PBEsol gives Co in fcc Cu at the Σ = 11 symmetric tilt boundary, GB plane (332), rotation axis [1-10] (solute concentration at the boundary of 1 atom/1.20 nm²) (remark: only its sign in r2SCAN was checked against measurements) a Rice-Wang change in cleavage work per impurity atom (negative when embrittling), impurity at its minimum-energy site on either cleaved surface of 0.04 eV.